DD-RSH-CAM gives Gd substituting for Zr (Gd_Zr) in tetragonal ZrO2 (remark: this method missed its lab check; 4f levels left out) a transition level above valence band (+1/-1) of 2.14 eV and a transition level below conduction band (+1/-1) of 4.49 eV.
HISS predicts that Mo substituting for Ti (Mo_Ti) in tetragonal SrTiO3 (spin magnetic moments of 0 and 1 μB in charge states +2 and +1, respectively) (remark: depends on the cell's size; may include a distortion of the host itself; this method missed its lab check) has a transition level above valence band (+2/+1) of 2.71 eV and a transition level below conduction band (+2/+1) of 1.35 eV.
DFT (r2SCAN) predicts that an O vacancy defect next to Sr substituting for Hf (Vac_O–Sr_Hf) in ordered Hf0.5Zr0.5O2 (Pc) (ordered phase of the alloy, minimum-energy defect configuration at each q) (remark: not checked against measurements) has a transition level above valence band (0/-1) of 3.41 eV, a pressure coefficient of the transition level's height above the valence band (0/-1) of 3 meV/GPa and a pressure coefficient of the transition level's depth below the conduction band (0/-1) of 10 meV/GPa.
r2SCAN+rVV10 with spin–orbit coupling predicts that arsenic atom replacing selenium in a free-standing 1T-HfSe2 monolayer (remark: depends on the cell's size; such values missed their lab check) has a transition level above valence band (+2/+1) of -0.53 eV, a transition level below conduction band (+2/+1) of 1.32 eV and a transition level relative to the vacuum level (+2/+1) of -6.25 eV.
DD-RSH-CAM + a hydrogenic model with r2SCAN's band mass gives Bi on Pb's site in rock-salt PbSe (Fm-3m) (remark: spin-orbit coupling matters here, and is left out; this method missed its lab check) a transition level above valence band (+1/0) of 0.54 eV and a transition level below conduction band (+1/0) of 0.00 eV.
DD-PBE0 on r2SCAN geometries gives an extra W atom in amorphous Si3N4 (mean over cells' lowest sites) (remark: not checked against measurements; a learned potential made the glass; the guest binds to a flaw of the glass in some cells) a transition level above valence band (+4/+3) of 1.18 eV, a transition level above valence band (+3/+2) of 1.36 eV and a transition level above valence band (+2/0) of 2.25 eV.
DFT (r2SCAN) predicts that an interstitial H atom next to Nb substituting for Hf (H_i–Nb_Hf) in monoclinic HfO2 (spin magnetic moments of 0 and 1 μB in charge states 0 and -1, respectively) (remark: this method missed its lab check) has a transition level above valence band (0/-1) of 3.59 eV and a transition level below conduction band (0/-1) of 0.99 eV.
DFT (r2SCAN) gives an interstitial Ta atom (Ta_i) in α-Al2O3 (spin magnetic moments of 2 and 1 μB in charge states +1 and 0, respectively) (remark: this method missed its lab check) a transition level above valence band (+1/0) of 6.17 eV and a transition level below conduction band (+1/0) of 0.99 eV.